Computed values

When ordered Fe3Al0.5Ga0.5Si2 (I4/mmm) is calculated with r²SCAN, the density is 7.122 g/cm³, the mean distance to the nearest neighbour is 2.362 Å, the lattice constant a is 3.895 Å, the lattice constant c is 16.72 Å, the mean distance from Al to its 14 nearest neighbours is 2.595 Å and the mean distance from Ga to its 14 nearest neighbours is 2.597 Å.

When RbNa2TeH (P4/mmm) is calculated with LMBJ, the electron effective mass is 0.52 m_e.